DFT results

Task: estimate the rSCAN result for orthorhombic ordered Hf0.5Ti0.5Si (Pmc21, #26) (1 + 1 superlattice).
Answer: DOS within ~0.4 eV of EF 0.326 states/eV per atom

Task: estimate the LDA result for hexagonal Ti2PI (P-6m2, #187).
Answer: DOS within ~0.4 eV of EF 0.712 states/eV per atom